Simulation summary

harmonic transition-state theory on r2SCAN+rVV10//rev-vdW-DF2 gives Co(CO)₄* → Co(CO)₃* + CO* over CoSi(100) terminated by Co and Si, CO precoverage 3.4 nm⁻² (in-plane cell area 1.17 nm²) (remark: the same calculation in rev-vdW-DF2 missed its lab check on clean surfaces' barriers; only an estimate, as no saddle converged; the slab's lower magnetic state isn't used; may be too fast, as any rise to the separated fragments isn't counted) a log10 of the reactive uptake coefficient at 300 °C, excluding site blocking by the layer of 0.0.

HSE06-D3(BJ)//r2SCAN+rVV10 predicts that the reaction Si3H8(g) → SiH(SiH3)2* + H* (dissociative adsorption) at the two atoms of one dimer (bare Ge and bare Ge) on otherwise Cl-covered Ge(001)-2×1 (2.56 nm² cell) (remark: not checked against measurements) has an E_ads before reaction (negative = bound) of -1.08 eV and an energy of reaction, from isolated reactants to product of -2.06 eV.

r2SCAN+rVV10 gives a single Ir adatom on monolayer MoS2 under 1.5% of biaxial tension (remark: this method missed its lab check on metal adatoms) an E_ads (vs. isolated atom, negative = bound) of -3.280 eV.

hybrid DFT (HSE06) predicts that an O interstitial near the HfO₂/GaN(0001) interface (4.4 Å deep in amorphous HfO₂, from the N-face GaN(0001̄) interface (no. 2), bonded to 3 Hf and 1 O (charge 0) or to 4 Hf (charge -2)) (remark: one site in one model; shallow levels aren't counted; includes a wider rearrangement of the stack) has a stable charge state at the VBM of GaN of 0.00 e and a stable charge state at the CBM of GaN of -2 e.

HSE06 on r2SCAN geometries predicts that bulk SiGe (F-43m) in which Cd substitutes for 6.25% of the Ge (N_Cd = 1.5×10²¹ cm⁻³) (ordered alloy, periodic dopants in charge state q = 0, undoped lattice parameters from r2SCAN, w/o SOC) (remark: not checked against measurements) has a depth of the Fermi level below the VBM (pristine host, same hole density, compensating jellium) of 0.686 eV.

r2SCAN-D4/SMD//B3LYP-D4 predicts that the aqueous cleavage of the Nb-O bond of NbO(OH)2-ONbO(OH)2 (a cluster model of Nb2O5) by HF with H3O⁺ (3 further explicit waters, etchant at 1 mol/L, its parts already together, a path on which the metal first binds the new group) (remark: this method missed its lab check; a structure keeps a stray imaginary mode; includes the metal's uptake of water; the metal may hold too few waters; forms with a further bridge, which can be much lower, were left out) has a ΔG of the reactant complex vs. separated reactants (25 °C) of -38.3 kJ/mol.

DFT (r2SCAN) gives Ge on Si's site next to a vacancy of C in 4H-SiC (P63mc) (4H polytype, charge -2, on the C site with 4 Si at 1.89 Å and the Si site with 4 C at 1.89 to 1.90 Å, atom: Si with 3 C at 2.05 to 2.14 Å, 2 Si at 2.47 Å and 1 Ge at 2.55 Å, 1.3 Å from the defect) a QTAIM atomic charge of Si in the ground state of 1.83 e and a change in Si Bader charge relative to the perfect crystal of -0.93 e.

DFT (r2SCAN) predicts that carbon substituting for hafnium near the interface of amorphous HfO₂ on amorphous SiO₂ (0.1 Å into the amorphous SiO2 from interface 2, at a site bonded to 7 O, Fermi level at the VBM of amorphous HfO2, against graphite and hcp Hf) (remark: one site in one model; includes a wider rearrangement of the stack; not converged with the cell's size; not checked against measurements) has a defect formation energy E_f for q = 0 of 8.13 eV, a defect formation energy E_f for q = -1 of 12.04 eV, a defect formation energy E_f for q = -2 of 13.94 eV, a defect formation energy E_f for q = -3 of 18.25 eV and a defect formation energy E_f for q = -4 of 21.67 eV.

RPBE gives Sn at the coincidence interface of Mo(110) with bcc Ta(110) (one solute atom per 0.63 nm², matched at 9:8 surface cells, rotated by 19.5°, Ta strained by 1.1% and 1.1%) (remark: the same calculation in r2SCAN missed its lab check; an idealized interface, with no sites tried inside the Ta; an atom of the conductor has entered the other material) a Rice-Wang strengthening energy per solute atom (positive = strengthening, negative = embrittling), solute remaining on the Mo surface of -2.76 eV.

r2SCAN+rVV10 gives the band of the Hf-O stretch of OH bonded to Hf and Zr (one mode per cell) at the reacting site after the step Hf-O-H* + Zr(NMe2)4 → Hf-O-Zr(NMe2)3* + HNMe2 (earlier: HfCl4 binds at O-H and loses Cl as HCl, then H2O replaces the grafted group's Cl with OH, releasing HCl (three times)) on hydroxylated α-cristobalite SiO₂(101) (single silanols, 4.9 OH/nm²) (in-plane cell area of 1.6 nm²) (remark: such values missed their lab check in r2SCAN+rVV10; the product may have lower forms; less sure, as it couples to atoms that were held) a band position (harmonic approximation) of 587 cm-1 and a harmonic frequency ω of the deuterated analog (D for H) of 576 cm-1.

r2SCAN ΔSCF gives substitutional Ca on the Ga site adjacent to a Li interstitial defect in beta-Ga₂O₃ (C2/m, No. 12) (charge 0, on the Ga site with 6 O at 1.94 to 2.07 Å, atom: Ca with 6 O at 2.16 to 2.33 Å, part of the defect) (remark: such values missed their lab check, which had only other elements) a Ca 2p XPS chemical shift vs. Ca on the Ga site (q = -1) of 0.47 eV, an initial-state contribution to the Ca 2p core-level shift relative to substitutional Ca on the Ga site in charge state -1 of 0.44 eV and a final-state contribution to the Ca 2p core-level shift relative to Ca on the Ga site in charge state -1 of 0.03 eV.

ωB97M-V/C-PCM//B3LYP-D4 with no outer waters gives the aqueous reduction reaction [TeO₂F₄]²⁻ + 2 H⁺ + 2 e⁻ ⟶ [TeOF₄]²⁻ + H₂O (remark: the same calculation in ωB97M-V/SMD missed its lab check) a standard-state reduction potential referenced to SHE of 1.13 V.

binary-encounter-Bethe (BEB) theory on G0W0 levels//ωB97X-D3(BJ) gives gaseous Fe(CO)3(NCMe) (name: (acetonitrile)tricarbonyliron) (remark: not checked against measurements) a Maxwellian-averaged ionization rate coefficient at an electron temperature of 2 eV of 1.1e-15 m³/s, a Maxwellian-averaged ionization rate coefficient at an electron temperature of 3 eV of 5.5e-15 m³/s, a Maxwellian-averaged ionization rate coefficient at an electron temperature of 5 eV of 2.8e-14 m³/s and a Maxwellian-averaged ionization rate coefficient at an electron temperature of 10 eV of 1.3e-13 m³/s.

HSEsol predicts that Zr on Y's site next to a vacancy of O in cubic Y2O3 (Ia-3) (in its lowest form at each charge) (remark: the spin is unsure; not checked against measurements) has a minimum eigenvalue of the elastic dipole tensor P(q = -1), electron chemical potential at the VBM (positive for a defect that expands the host) of -3.0 eV, a middle eigenvalue of the elastic dipole tensor, charge state -1, EF at the valence band maximum (positive for lattice expansion) of 0.9 eV and a largest elastic dipole eigenvalue at charge -1, Fermi energy at the valence-band maximum (positive if the lattice expands) of 2.8 eV.

hybrid DFT (HSE06) gives the oxygen vacancy with an added nitrogen atom near the interface of amorphous Al₂O₃ deposited on β-Ga₂O₃(2̄01) (in the amorphous Al₂O₃, 0.7 Å away from interface 2) (remark: one site in one model; the defect moves or rebonds away from this site) a total spin moment in charge state +3 of 0.00 μB, a nearest-neighbour distance of the N atom (N–O), q = +3 of 1.420 Å and a net atomic charge on the N atom from IAO population analysis, charge state +3 of -0.18 e.

HSE06-D3(BJ)//r2SCAN+rVV10 gives the etch step Cl2(g) → Cl (held as an anion, near the surface but with no covalent bond to it) + Cl (on the site's neighbour Ge and the site's own Si), with the surface's Ge-Si (the named bond) parted (the first reaction of Cl2 near the Si-Ge dimer bond of (*Ge)2(*GeCl)SiCl) on Si₀.₅Ge₀.₅(100)-(2×1):Cl (one Cl per dimer atom) (near the site: one Ge that starts bonded to Cl at 2.16, Si at 2.40, Si at 2.41 and Si at 2.46 Å, 1.22 nm² cell) (remark: r2SCAN+rVV10 missed its lab check on barriers; another bond may react more easily; one random arrangement of the alloy) an intrinsic activation barrier (referenced to the adsorbed reactants) of 0.71 eV, an E(TS) − E(separated reactants) of 0.50 eV, a reverse barrier of 0.50 eV and an overall reaction barrier, taken as the greatest climb from any state to one after it of 0.71 eV.